Calculated properties

Calculations on Nb7Ru6B8 (P6/m) (r2SCAN structure) with DFT-r2SCAN yield a ρ₀λ product along a (constant mean free path approximation) of 40.6 ×10⁻¹⁶ Ω m², a c-axis ρ₀λ figure of merit in the constant-mean-free-path approximation of 12.4 ×10⁻¹⁶ Ω m² and a resistivity scaling figure of merit ρλ (constant-λ approximation, from orientation-averaged σ) of 23.1 ×10⁻¹⁶ Ω m².
Calculations on the reaction Ir(EtCp)(cod)(g) + 15 (CH3)2NNH2(g) → Ir(s) + 15 CH3NCH2(g) + 15 HCN(g) + 51/2 H2(g) (cod: 1,5-cyclooctadiene) with CCSD(T) with measured sublimation enthalpies yield a ΔH_298K for the reaction of 18.63 eV.
With r²SCAN+rVV10, we obtain for the reaction O-H* + Si2Cl6 → O-Si(SiCl3)Cl2* + HCl (first ligand exchange; SiCl3 = trichlorosilyl) on amorphous InGaZnO4 surface with an OH density of 6.9 nm⁻² (lateral cell area of 1.16 nm²) (remark: one patch of a glass that a learned potential made) a transition-state interatomic distance of the H–Cl bond made in the reaction of 1.85 angstrom, a transition-state interatomic distance of the Si–O bond made in the reaction of 1.69 angstrom, a d(O–H) at the TS (bond cleaved) of 1.03 angstrom, a d(Si–Cl) at the TS (bond cleaved) of 2.81 angstrom and a lower bound on the size of the imaginary frequency along the reaction coordinate at the TS of 94 cm^-1.
Calculations on a C atom (bonded to 3 H and C; one of 2 alike) of intact adsorbed acetylacetone (enol) on clean TiN(100) (θ = 0.86 nm⁻²) with r²SCAN+rVV10 yield a smallest bond length d(C–H) of 1.09 angstrom, a longest C–H bond of 1.10 angstrom, a carbon–carbon bond length of 1.52 angstrom and a perpendicular height above the outermost heavy atom of the adsorbate-free substrate of 3.1 angstrom.